1. Li3Tl (Fm-3m), r2SCAN structure: LAK + Boltzmann transport with a constant mean free path (remark: the same calculation in r2SCAN missed its lab check) single-band carrier concentration at 295 K from the absolute value of the mean R<sub>H</sub> 10.0 ×10²² cm⁻³, ratio of Hall mobility to mean free path (in nm) at 295 K 0.604 cm²/Vs
2. hexagonal Laves phase ReBe<sub>2</sub>, crystal structure from r2SCAN: r2SCAN + Boltzmann transport with a constant mean free path (remark: this method missed its lab check; the bands' parts of the mean Hall coefficient nearly cancel, so unequal scattering could change even its sign) single-band carrier concentration at 295 K from the absolute value of the mean R<sub>H</sub> 9.46 ×10²² cm⁻³, ratio of Hall mobility to mean free path (in nm) at 295 K 0.692 cm²/Vs
3. Ti2Ni-type Hf<sub>2</sub>Co, crystal structure from r2SCAN: HSE06 + Boltzmann transport with a constant mean free path (remark: the same calculation in r2SCAN missed its lab check) single-band carrier concentration at 295 K from the absolute value of the mean R<sub>H</sub> 4.59 ×10²² cm⁻³, ratio of Hall mobility to mean free path (in nm) at 295 K 0.610 cm²/Vs
4. D023 Pd<sub>3</sub>In, crystal structure from r2SCAN: PBEsol + Boltzmann transport with a constant mean free path (remark: the same calculation in r2SCAN missed its lab check) single-band carrier concentration at 295 K from the absolute value of the mean R<sub>H</sub> 0.657 ×10²² cm⁻³, ratio of Hall mobility to mean free path (in nm) at 295 K 2.85 cm²/Vs
5. HfRhGe (P-62m), crystal structure from r2SCAN: HSE06 + Boltzmann transport with a constant mean free path (remark: the same calculation in r2SCAN missed its lab check) single-band carrier concentration at 295 K from the absolute value of the mean R<sub>H</sub> 1.29 ×10²² cm⁻³, ratio of Hall mobility to mean free path (in nm) at 295 K 2.38 cm²/Vs
6. Hf<sub>2</sub>CoP (P2<sub>1</sub>/m), r2SCAN-optimized geometry with lattice parameters b < a < c: r2SCAN + Boltzmann transport with a constant mean free path (remark: this method missed its lab check; the bands' parts of the mean Hall coefficient nearly cancel, so unequal scattering could change even its sign) single-band carrier concentration at 295 K from the absolute value of the mean R<sub>H</sub> 15.0 ×10²² cm⁻³, ratio of Hall mobility to mean free path (in nm) at 295 K 0.276 cm²/Vs
7. IrIn<sub>2</sub> (Fddd), r2SCAN-optimized geometry with lattice parameters a < b < c: r2SCAN + Boltzmann transport with a constant mean free path (remark: this method missed its lab check; the bands' parts of the mean Hall coefficient nearly cancel, so unequal scattering could change even its sign) single-band carrier concentration at 295 K from the absolute value of the mean R<sub>H</sub> 5.72 ×10²² cm⁻³, ratio of Hall mobility to mean free path (in nm) at 295 K 0.770 cm²/Vs
8. Ni<sub>5</sub>Al<sub>3</sub> (Cmmm), at the r2SCAN equilibrium geometry, lattice constants ordered c < a < b: r2SCAN + Boltzmann transport with a constant mean free path (remark: this method missed its lab check) single-band carrier concentration at 295 K from the absolute value of the mean R<sub>H</sub> 2.09 ×10²² cm⁻³, ratio of Hall mobility to mean free path (in nm) at 295 K 2.37 cm²/Vs
9. Lu<sub>3</sub>Ge<sub>4</sub> (Cmcm), r2SCAN-optimized geometry with lattice parameters a < b < c: r2SCAN + spin-orbit coupling + Boltzmann transport with a constant mean free path (remark: the same calculation in r2SCAN missed its lab check) single-band carrier concentration at 295 K from the absolute value of the mean R<sub>H</sub> 1.04 ×10²² cm⁻³, ratio of Hall mobility to mean free path (in nm) at 295 K 2.23 cm²/Vs
10. La<sub>6</sub>Pd<sub>13</sub>Zn<sub>4</sub> (Im-3m), crystal structure from r2SCAN: r2SCAN + Boltzmann transport with a constant mean free path (remark: this method missed its lab check) single-band carrier concentration at 295 K from the absolute value of the mean R<sub>H</sub> 2.23 ×10²² cm⁻³, ratio of Hall mobility to mean free path (in nm) at 295 K 1.01 cm²/Vs
11. antiperovskite Sc<sub>3</sub>InC, crystal structure from r2SCAN: PBEsol + Boltzmann transport with a constant mean free path (remark: the same calculation in r2SCAN missed its lab check; its Fermi surface is small, so slight doping could change this greatly) single-band carrier concentration at 295 K from the absolute value of the mean R<sub>H</sub> 0.0469 ×10²² cm⁻³, ratio of Hall mobility to mean free path (in nm) at 295 K 5.33 cm²/Vs
12. Lu<sub>2</sub>CoGa<sub>8</sub> (P4/mmm), crystal structure from r2SCAN: PBEsol + Boltzmann transport with a constant mean free path (remark: the same calculation in r2SCAN missed its lab check; so anisotropic that a polycrystal's value can lie far from the mean) single-band carrier concentration at 295 K from the absolute value of the mean R<sub>H</sub> 2.38 ×10²² cm⁻³, ratio of Hall mobility to mean free path (in nm) at 295 K 1.95 cm²/Vs
13. Ca<sub>2</sub>Hg (Pnma), r2SCAN-optimized geometry with lattice parameters b < a < c: HSE06 + Boltzmann transport with a constant mean free path (remark: the same calculation in r2SCAN missed its lab check; so anisotropic that a polycrystal's value can lie far from the mean) single-band carrier concentration at 295 K from the absolute value of the mean R<sub>H</sub> 0.884 ×10²² cm⁻³, ratio of Hall mobility to mean free path (in nm) at 295 K 3.30 cm²/Vs
14. Ca2Pd2Cd (Immm), r2SCAN structure, axes a < b < c: LAK + Boltzmann transport with a constant mean free path (remark: the same calculation in r2SCAN missed its lab check) single-band carrier concentration at 295 K from the absolute value of the mean R<sub>H</sub> 18.0 ×10²² cm⁻³, ratio of Hall mobility to mean free path (in nm) at 295 K 0.245 cm²/Vs
15. YNiGa (Pnma), r2SCAN-optimized geometry with lattice parameters b < a < c: LAK + Boltzmann transport with a constant mean free path (remark: the same calculation in r2SCAN missed its lab check) single-band carrier concentration at 295 K from the absolute value of the mean R<sub>H</sub> 2.00 ×10²² cm⁻³, ratio of Hall mobility to mean free path (in nm) at 295 K 1.96 cm²/Vs
16. PbTaS<sub>2</sub> (P6<sub>3</sub>/mmc), crystal structure from r2SCAN: r2SCAN + Boltzmann transport with a constant mean free path (remark: this method missed its lab check; may not be converged; so anisotropic that a polycrystal's value can lie far from the mean) single-band carrier concentration at 295 K from the absolute value of the mean R<sub>H</sub> 0.692 ×10²² cm⁻³, ratio of Hall mobility to mean free path (in nm) at 295 K 4.23 cm²/Vs
17. L10 VRh, crystal structure from r2SCAN: HSE06 + Boltzmann transport with a constant mean free path (remark: the same calculation in r2SCAN missed its lab check; the lattice has imaginary phonons at 295 K in one or more functionals) single-band carrier concentration at 295 K from the absolute value of the mean R<sub>H</sub> 7.90 ×10²² cm⁻³, ratio of Hall mobility to mean free path (in nm) at 295 K 1.48 cm²/Vs
18. Ir<sub>6</sub>Sn<sub>5</sub>B<sub>2</sub> (P-62m), crystal structure from r2SCAN: HSE06 + Boltzmann transport with a constant mean free path (remark: the same calculation in r2SCAN missed its lab check) single-band carrier concentration at 295 K from the absolute value of the mean R<sub>H</sub> 3.20 ×10²² cm⁻³, ratio of Hall mobility to mean free path (in nm) at 295 K 0.676 cm²/Vs
19. CaCu5-type YCu<sub>5</sub>, crystal structure from r2SCAN: HSE06 + Boltzmann transport with a constant mean free path (remark: the same calculation in r2SCAN missed its lab check; so anisotropic that a polycrystal's value can lie far from the mean) single-band carrier concentration at 295 K from the absolute value of the mean R<sub>H</sub> 3.40 ×10²² cm⁻³, ratio of Hall mobility to mean free path (in nm) at 295 K 1.89 cm²/Vs
20. YCoGa<sub>5</sub> (P4/mmm), crystal structure from r2SCAN: PBEsol + Boltzmann transport with a constant mean free path (remark: the same calculation in r2SCAN missed its lab check; the mean Hall coefficient's sign depends on the scattering that is assumed) single-band carrier concentration at 295 K from the absolute value of the mean R<sub>H</sub> 5.67 ×10²² cm⁻³, ratio of Hall mobility to mean free path (in nm) at 295 K 0.685 cm²/Vs
21. TaGe2 (P6222), r2SCAN structure: r2SCAN + spin-orbit coupling + Boltzmann transport with a constant mean free path (remark: the same calculation in r2SCAN missed its lab check) single-band carrier concentration at 295 K from the absolute value of the mean R<sub>H</sub> 1.50 ×10²² cm⁻³, ratio of Hall mobility to mean free path (in nm) at 295 K 2.31 cm²/Vs
22. Ag<sub>5</sub>Pb<sub>2</sub>O<sub>6</sub> (P-31m), crystal structure from r2SCAN: r2SCAN + Boltzmann transport with a constant mean free path (remark: this method missed its lab check) single-band carrier concentration at 295 K from the absolute value of the mean R<sub>H</sub> 0.695 ×10²² cm⁻³, ratio of Hall mobility to mean free path (in nm) at 295 K 1.80 cm²/Vs
23. Ca<sub>2</sub>N (R-3m), crystal structure from r2SCAN: HSE06 + Boltzmann transport with a constant mean free path (remark: the same calculation in r2SCAN missed its lab check; without dispersion, so weakly bound layers or chains may lie too far apart; so anisotropic that a polycrystal's value can lie far from the mean) single-band carrier concentration at 295 K from the absolute value of the mean R<sub>H</sub> 2.05 ×10²² cm⁻³, ratio of Hall mobility to mean free path (in nm) at 295 K 0.932 cm²/Vs
24. fcc Ca (Fm-3m), r2SCAN structure: HSE06 + Boltzmann transport with a constant mean free path (remark: the same calculation in r2SCAN missed its lab check) single-band carrier concentration at 295 K from the absolute value of the mean R<sub>H</sub> 26.5 ×10²² cm⁻³, ratio of Hall mobility to mean free path (in nm) at 295 K 0.182 cm²/Vs
25. Pt<sub>2</sub>ZrIn (Fm-3m), crystal structure from r2SCAN: r2SCAN + spin-orbit coupling + Boltzmann transport with a constant mean free path (remark: the same calculation in r2SCAN missed its lab check; the lattice has imaginary phonons at 295 K in one or more functionals) single-band carrier concentration at 295 K from the absolute value of the mean R<sub>H</sub> 82.1 ×10²² cm⁻³, ratio of Hall mobility to mean free path (in nm) at 295 K 0.0739 cm²/Vs
26. SrNi<sub>2</sub>Ge (P6<sub>3</sub>/mmc), crystal structure from r2SCAN: r2SCAN + spin-orbit coupling + Boltzmann transport with a constant mean free path (remark: the same calculation in r2SCAN missed its lab check; so anisotropic that a polycrystal's value can lie far from the mean) single-band carrier concentration at 295 K from the absolute value of the mean R<sub>H</sub> 6.26 ×10²² cm⁻³, ratio of Hall mobility to mean free path (in nm) at 295 K 0.912 cm²/Vs
27. Td-TaIrTe<sub>4</sub>, r2SCAN-optimized geometry with lattice parameters a < b < c: LAK + Boltzmann transport with a constant mean free path (remark: the same calculation in r2SCAN missed its lab check; without dispersion, so weakly bound layers or chains may lie too far apart; its Fermi surface is small, so slight doping could change this greatly; so anisotropic that a polycrystal's value can lie far from the mean; numerically unsure, as it hardly conducts in one direction) single-band carrier concentration at 295 K from the absolute value of the mean R<sub>H</sub> 0.0303 ×10²² cm⁻³
28. LuPtP (P-6m2), crystal structure from r2SCAN: r2SCAN + Boltzmann transport with a constant mean free path (remark: this method missed its lab check; the lattice has imaginary phonons at 295 K in one or more functionals) single-band carrier concentration at 295 K from the absolute value of the mean R<sub>H</sub> 1.95 ×10²² cm⁻³, ratio of Hall mobility to mean free path (in nm) at 295 K 1.96 cm²/Vs
29. NbVP (Pnma), r2SCAN-optimized geometry with lattice parameters b < a < c: PBEsol + Boltzmann transport with a constant mean free path (remark: the same calculation in r2SCAN missed its lab check) single-band carrier concentration at 295 K from the absolute value of the mean R<sub>H</sub> 3.51 ×10²² cm⁻³, ratio of Hall mobility to mean free path (in nm) at 295 K 1.54 cm²/Vs
30. cubic Laves phase LaPt<sub>2</sub>, crystal structure from r2SCAN: PBEsol + Boltzmann transport with a constant mean free path (remark: the same calculation in r2SCAN missed its lab check) single-band carrier concentration at 295 K from the absolute value of the mean R<sub>H</sub> 0.334 ×10²² cm⁻³, ratio of Hall mobility to mean free path (in nm) at 295 K 7.22 cm²/Vs
31. Ir<sub>2</sub>P (Fm-3m), crystal structure from r2SCAN: PBEsol + Boltzmann transport with a constant mean free path (remark: the same calculation in r2SCAN missed its lab check; the lattice has imaginary phonons at 295 K in one or more functionals) single-band carrier concentration at 295 K from the absolute value of the mean R<sub>H</sub> 2.73 ×10²² cm⁻³, ratio of Hall mobility to mean free path (in nm) at 295 K 2.49 cm²/Vs
32. Hf<sub>3</sub>Nb<sub>2</sub>Ga<sub>3</sub> (P6<sub>3</sub>/mcm), crystal structure from r2SCAN: PBEsol + Boltzmann transport with a constant mean free path (remark: the same calculation in r2SCAN missed its lab check) single-band carrier concentration at 295 K from the absolute value of the mean R<sub>H</sub> 0.863 ×10²² cm⁻³, ratio of Hall mobility to mean free path (in nm) at 295 K 2.29 cm²/Vs